{"formula": "tetragonal Be2SnSiP4", "sg": "#82", "case": "(100)-oriented surface, 5.2-Å-thick slab", "xc": "SCAN+rVV10", "ionization potential [eV]": 5.00}
{"formula": "trigonal Li2PdBr6", "sg": "#162", "case": "2D slab, thickness of 3 layers", "xc": "r2SCAN", "ionization potential [eV]": 7.36}
{"formula": "Ag2HgGeSSe3", "sg": "Cm", "case": "(010) surface, 16.6 Å film", "xc": "LDA", "ionization potential [eV]": 5.93}
{"formula": "InSbO3", "sg": "R3m", "case": "(11-20) surface, 11.9 Å film", "xc": "TASK", "remark": "doubtful: the cells may differ in a second way, such as a distortion that only some of them made, so their differences needn't come from the stated change", "ionization potential [eV]": 6.84}
{"formula": "monoclinic CuF3", "sg": "#12", "case": "2D slab, thickness of 2 layers", "xc": "r2SCAN+D4", "ionization potential [eV]": 10.16}
{"formula": "trigonal Rb2NaIrCl6", "sg": "#164", "case": "(11-20)-oriented surface, 14.0-Å-thick slab", "xc": "HSE06", "ionization potential [eV]": 6.35}
{"formula": "trigonal PoSbBr", "sg": "#156", "case": "2D slab, 1L", "xc": "TASK", "remark": "doubtful", "ionization potential [eV]": 6.59}
{"formula": "NaBaHgBi", "sg": "F-43m", "case": "(110) surface, 14.1 Å film", "xc": "PBEsol", "ionization potential [eV]": 3.38}
{"formula": "WMoSSe3", "sg": "P21/m", "case": "sheet, 4 layers", "xc": "TM", "ionization potential [eV]": 4.88}
{"formula": "Ag2HgI4", "sg": "I-42m", "case": "(101) surface, 11.3 Å film", "xc": "PBEsol", "ionization potential [eV]": 5.80}
{"formula": "monoclinic BeTlBr3", "sg": "#12", "case": "(001)-oriented surface, 10.8-Å-thick slab", "xc": "HISS+SOC", "ionization potential [eV]": 7.65}
{"formula": "ordered W0.5Mo0.5S2", "case": "neutral S_W in a sheet, 24-atom supercell", "xc": "SCAN+rVV10", "ionization potential [eV]": 5.73}